Computed values

At the r²SCAN+rVV10 level, F/Au(100) with 0.7 F atoms nm⁻² adsorbed on the originally clean surface (1.34 nm² cell) (remark: from a provisional projection) shows an average F–Au ICOHP of added F bonded to 2 Au of -1.25 eV and a mean F-Au bond order (ICOBI) for added F bonded to 2 Au of 0.17.